Computed values

Calculations on Lu4O5 in No. 12 with DFT (r2SCAN) yield a calculated energy gap of 1.34 eV.

With r²SCAN+rVV10, we obtain for Hf2Ni3Cu4Cd2Zn in No. 36 a calculated energy gap of 0.00 eV.

Calculations on MgBe3O4 in No. 31 with hybrid DFT (HSE06) yield a calculated energy gap of 7.75 eV.

Calculations on CaLaNiFeO6 in No. 7 with r²SCAN+U yield a calculated energy gap of 0.00 eV.

Calculations on 3C-aluminum nitride with hybrid DFT (HSE06) yield a calculated energy gap of 4.55 eV. Experimentally, it has a band gap of 5.4 eV (zincblende, 298 K).

Calculations on Na2Mg6(CO3)7 in P-3 with hybrid DFT (HSE06) yield a calculated energy gap of 6.74 eV.

With r²SCAN+rVV10, we obtain for IrSi2O6 in No. 2 a calculated energy gap of 0.70 eV.

With DFT (r2SCAN), we obtain for Fe6CoRh5 in No. 71 a calculated energy gap of 0.00 eV.

With r²SCAN+U, we obtain for ZnPdV2O6 in No. 8 a calculated energy gap of 0.00 eV.

With r²SCAN+rVV10, we obtain for Fr4Sr3CaBi4 in No. 129 a calculated energy gap of 1.02 eV.

Calculations on Hf3BC2 in No. 63 with DFT (r2SCAN) yield a calculated energy gap of 0.00 eV.

Calculations on Cs2Ag4CdFe6F26 in C2/m with DFT (r2SCAN) yield a calculated energy gap of 0.62 eV.

Calculations on AgZn2GaS4 in No. 31 with an optimally tuned hybrid with spin-orbit coupling yield a calculated energy gap of 3.41 eV.

Calculations on NaYbScS3 in C2/m with hybrid DFT (HSE06) yield a calculated energy gap of 1.33 eV.

With DFT (r2SCAN), we obtain for V4Mn2C5 in No. 12 a calculated energy gap of 0.00 eV.

With r²SCAN+U, we obtain for MnScTiO5 in No. 19 a calculated energy gap of 2.43 eV.